DFT results

- CoNb$_5$ (Cmmm, #65): HSE12 computed E$_g$ 0.0 eV
- SrTiSb2 (R-3m): HSE06 hybrid DFT computed E$_g$ 0.0 eV